Computed values

Crystal & Symmetry & Theory & Result \\
\hline
CaMgGa2 & Pnma & r2SCAN & Drude plasma frequency 3.36 eV; RMS Fermi velocity 5.05 ×10⁵ m/s; bulk resistivity × electron mean free path 23.8 ×10⁻¹⁶ Ω m²; ħω_p,min 2.86 eV; largest intraband plasma frequency 3.81 eV; ρλ along the most favorable axis 18.2 ×10⁻¹⁶ Ω m² \\
Rb2MnSc2Te6 & C2/m & HSE06 & computed band gap E$_{g}$ 0.00 eV \\
K$_{2}$Pd$_{2}$Tl & No. 166 & r2SCAN+rVV10 & mean Bader effective charge Q$_{B}$ of K 0.54 e; mean Bader effective charge Q$_{B}$ of Pd -0.54 e; mean Bader effective charge Q$_{B}$ of Tl 0.01 e \\
MnTaTe$_{2}$ & No. 64 & r2SCAN+rVV10 & Ta NQCC (absolute value) 1377 MHz; max. NQR freq. (Ta) 278 MHz \\
RbBa2BiO & P4/mmm & r2SCAN+rVV10 & V$_{zz}$ at the O nucleus -0.82 ×10²¹ V/m²; O quadrupolar asymmetry parameter η$_{Q}$ 0.00; O NQCC (absolute value) 0.507 MHz; max. NQR freq. (O) 0.152 MHz \\
Na$_{4}$MgGe$_{2}$Se$_{6}$ & No. 5 & r2SCAN shifted to the HSE06 gap & direct absorption onset at α = 1 μm⁻¹ 2.88 eV; computed onset energy in excess of the band gap E$_{g}$ 0.03 eV; direct absorption onset at α = 10 μm⁻¹ 3.31 eV; 589 nm absorption coefficient due to k-conserving transitions 0.00 per μm; photovoltaic efficiency limit of a 0.5 μm film from direct optical transitions 5.9 % \\
In$_{3}$Ga$_{8}$Sn & No. 156 & r2SCAN & intensity reflection coefficient at 450 nm 93 %; intensity reflection coefficient at 550 nm 93 %; intensity reflection coefficient at 633 nm 92 %; intensity reflection coefficient at 650 nm 92 % \\
Li$_{3}$Hg$_{2}$SbO$_{6}$ & No. 12 & r2SCAN & energy spacing of the two uppermost valence bands 0.28 eV \\
La$_{2}$Pd$_{4}$Ge$_{3}$P & No. 115 & r2SCAN & La 5d partial density of states at the Fermi level per eV per La atom 0.80; La 4f partial density of states at the Fermi level per eV per La atom 0.11; Pd 4d partial density of states at the Fermi level per eV per Pd atom 0.35; Ge 4s partial density of states at the Fermi level per eV per Ge atom 0.078; Ge 4p partial density of states at the Fermi level per eV per Ge atom 0.57; P 3p partial density of states at the Fermi level per eV per P atom 0.37 \\
Hf6IrAl2 & P-62m & r2SCAN & intensity reflection coefficient at 450 nm 48 %; intensity reflection coefficient at 550 nm 49 %; intensity reflection coefficient at 633 nm 49 %; intensity reflection coefficient at 650 nm 50 % \\
Sc$_{4}$CoGa$_{3}$ & No. 123 & r2SCAN & formation energy -0.59 eV per atom \\
Cs$_{2}$KMn$_{2}$Cl$_{7}$ & No. 139 & r2SCAN+U+rVV10 & NN Mn–Cl separation 2.50 angstrom; NN Cs–Cl separation 3.46 angstrom; NN K–Cl separation 3.49 angstrom \\